DFT results

[r²SCAN+rVV10//rev-vdW-DF2] reaction Ni(cyclo[CCHCHCHCH])(Cp)* → Ni(Cp)* + cyclo[CCHCHCHCH]* on Al-terminated Ni2Al3(10-11) (remark: this method puts whole depositions too far uphill): reaction energy (each species adsorbed separately) = -0.84 eV
[rev-vdW-DF2] reaction of adsorbed cyclo[CCH(O)CH2CH2CCHCHCH2] with adsorbed O to adsorbed cyclo[CCH(O)CH2CH2CCHCHCH] and OH on Rh(100) (remark: not checked against measurements): reaction energy (each species adsorbed separately) = -0.34 eV
[rev-vdW-DF2] transfer of one chlorine atom from NiCl2* to the surface, leaving NiCl*, on Ni/Si-terminated NiSi(111) at an initial coverage of 7.8 Ni* per nm², surface cell area 1.16 nm² (remark: this method puts whole depositions too far uphill; it may split as it lands): reaction energy (each species adsorbed separately) = -0.23 eV
[r²SCAN+rVV10//rev-vdW-DF2] reaction AlCpCl2* → AlCl2* + (Cp)* on Al-terminated D023-ZrAl3(110) (remark: this method puts whole depositions too far uphill): reaction energy (each species adsorbed separately) = 0.19 eV
[HSE06-D3(BJ)//r²SCAN+rVV10] hydroxylated monoclinic HfO2(-111), with 2.3 terminal OH and 2.3 bridging OH per nm², reaction O-H* + SiI4 → O-SiI3* + HI (first ligand exchange), 1.31 nm² cell (remark: not checked against measurements; the reference surface relaxed to a lower form; the surface rearranged as it relaxed): reaction energy (from the separated reactants to the separated products) = -1.59 eV, reaction energy (from the separated reactants to the adsorbed products, before desorption) = -2.25 eV, desorption energy of the gaseous product = 0.66 eV
[optB88-vdW//rev-vdW-DF2] the reaction CF3C(O)CO* → CF3CO* + CO* on Ir(100) (remark: not checked against measurements): reaction energy (each species adsorbed separately) = -1.57 eV
[optB88-vdW//rev-vdW-DF2] reaction tmm* → CH2C(CH)CH2* + H* on Al/Ru-terminated RuAl(110), tmm: trimethylenemethane (remark: not checked against measurements): reaction energy (each species adsorbed separately) = 0.09 eV
[RPBE//rev-vdW-DF2] decomposition of CoCl2* to CoCl* + Cl* over Co/Si-terminated CoSi(100) in the presence of preadsorbed atomic hydrogen (15.4 atoms/nm²), surface cell area 1.17 nm² (remark: this method puts whole depositions too far uphill; the program warned about an electronic state): reaction energy (each species adsorbed separately) = 0.08 eV
[RPBE//rev-vdW-DF2] dissociation of adsorbed CHOH into adsorbed CH and OH on the (101) surface of θ-CuAl2, Al/Cu-terminated (remark: not checked against measurements): reaction energy (each species adsorbed separately) = -1.30 eV
[RPBE//r²SCAN+rVV10] otherwise chlorine-terminated Ge(001) 2x1 surface, reaction Cl* + H* → HCl(g) (recombinative desorption) at the two atoms of one dimer (Ge-Cl and Sn-H), 2.56 nm² surface cell (remark: not checked against measurements): reaction energy (to the separated products) = 0.72 eV, reaction energy (to the adsorbed products, before desorption) = 0.51 eV, desorption energy of the gaseous product = 0.21 eV
[RPBE//rev-vdW-DF2] bond-breaking step HCHO* → HCO* + hydrogen adatom on molybdenum (110) with a preadsorbed CH2CHCHCH2 density of 1.8 nm⁻², surface cell area 1.12 nm² (remark: not checked against measurements; the layer has a lower arrangement that the search missed): reaction energy (each species adsorbed separately) = -0.43 eV
[r²SCAN on r²SCAN+rVV10 geometries] glassy La2O3, reaction La-O + HCl → La-Cl + H-O of one molecule with one La-O bond, one representative scissile bond (2.46 Å), attacked La centre bound to 7 O, leaving-group O bound to 4 La at 104°, 106° and 135° to the scissile bond (remark: the same calculation in r2SCAN+rVV10 missed its lab check on reaction energies; a learned potential made the glass; other bonds change too; the search is unsure in glasses with a metal; the molecule falls apart with no barrier; the attacked bond doesn't fully break; includes a lasting rearrangement of the glass): reaction energy (from the free gas and the empty glass, negative if favourable) = -1.11 eV
[rev-vdW-DF2] the reaction Ru(cyclo[CCHCHCHCH])* → Ru* + cyclo[CCHCHCHCH]* on Ru/Si-terminated CsCl-type RuSi(110) precovered with 14.4 Si per nm², 0.97 nm² cell (remark: this method puts whole depositions too far uphill; the surface itself rearranges; the layer rearranges into a higher form than its reference, and a lower one may exist; an adsorbed state may be short-lived): reaction energy (each species adsorbed separately) = 0.11 eV
[r²SCAN+rVV10//rev-vdW-DF2] reaction AlH(Me-amd)* → AlH* + Me-amd* on Al-terminated NiAl(100), Me-amd: N,N'-dimethylacetamidinate (remark: this method puts whole depositions too far uphill): reaction energy (each species adsorbed separately) = -0.18 eV
[r²SCAN on r²SCAN+rVV10 geometries] glassy InGaZnO4, reaction Ga-O + NH3 → Ga-NH2 + H-O of one molecule with one Ga-O bond, at one 1.85 Å bond selected for low product energy, attacked Ga coordinated by 5 O, leaving O by 1 Ga and 2 In, its other bonds at 97° and 150° to the breaking bond (remark: the same calculation in r2SCAN+rVV10 missed its lab check on reaction energies; a learned potential made the glass; other bonds change too; the search is unsure in glasses with a metal; the attacked bond doesn't fully break; includes a lasting rearrangement of the glass): reaction energy (from the free gas and the empty glass, negative if favourable) = 0.12 eV
[optB88-vdW//rev-vdW-DF2] dissociation of adsorbed CO2 into adsorbed CO and O on O-precovered Ru(10-15) (8.9 O atoms per nm²), surface cell area 1.35 nm² (remark: not checked against measurements; the layer rearranges into a higher form than its reference, and a lower one may exist; the search may have missed a lower arrangement of the layer): reaction energy (each species adsorbed separately) = 0.16 eV
[PBE0-D3(BJ) on r²SCAN+rVV10 geometries] hydrogen-containing amorphous carbon (36 at.% H, cell formula C96H54), reaction C=C + HCl → C(Cl)-CH of one molecule with one C=C bond, minimum over the sampled bonds of this type (remark: the same calculation in r2SCAN+rVV10 missed its lab check on reaction energies; the glass is a bond-switching model): reaction energy (from the free gas and the empty glass, negative if favourable) = -1.70 eV
[RPBE//rev-vdW-DF2] N2(a) → 2 N(a) step on a Mo5Si3(110) slab with Si termination (remark: not checked against measurements): reaction energy (each species adsorbed separately) = -1.05 eV
[RPBE//rev-vdW-DF2] the reaction Zn(C2H5)2F* → Zn(C2H5)2* + F* on W(110) (remark: this method puts whole depositions too far uphill; an adsorbate has partly split): reaction energy (each species adsorbed separately) = -0.19 eV
[HSE06-D3(BJ)//r²SCAN+rVV10] amorphous SiO2 with 4.1 OH per nm², reaction O-H* + O-GeCl3* → (O)2GeCl2* + HCl (later ligand exchange; following O-H* + GeCl4 → O-GeCl3* + HCl; the grafted Ge is bonded to one O of the surface), 1.45 nm² cell (remark: not checked against measurements; one patch of a glass that a learned potential made): reaction energy (to the separated products) = 0.75 eV, reaction energy (to the separated products, at the best site found) = 0.62 eV, reaction energy (to the adsorbed products, before desorption) = 0.44 eV, desorption energy of the gaseous product = 0.32 eV
[optB88-vdW//rev-vdW-DF2] the reaction SiI2OC(CH3)(CHC(CH3)(O))* → SiIOC(CH3)(CHC(CH3)(O))* + I* on Co/Si-terminated CoSi2(110) (remark: not checked against measurements): reaction energy (each species adsorbed separately) = -0.21 eV
[r²SCAN+rVV10] borophosphosilicate glass with three B and two P to 14 Si (modelled as Si28B6P4O75), reaction B-O + H2S → B-SH + H-O of one molecule with one B-O bond, mean over 3 typical bonds (remark: this method missed its lab check on reaction energies; the glass is a bond-switching model; at some sites the attacked bond doesn't fully break): reaction energy (from the free gas and the empty glass, negative if favourable) = 0.87 eV
[optB88-vdW//rev-vdW-DF2] formation of SiN(CH3)2* and Cl* from adsorbed SiClN(CH3)2 on (010)-oriented ScSi with Sc/Si surface termination (Miller indices for c < a < b) (remark: not checked against measurements): reaction energy (each species adsorbed separately) = -1.60 eV
[rev-vdW-DF2] the reaction H2* → 2 H* on Si-terminated Mo3Si(110) precovered with 17.7 H per nm², 1.35 nm² cell (remark: not checked against measurements; an adsorbed state may be short-lived; the layer rearranges into a higher form than its reference, and a lower one may exist; the search may have missed a lower arrangement of the layer): reaction energy (each species adsorbed separately) = 0.20 eV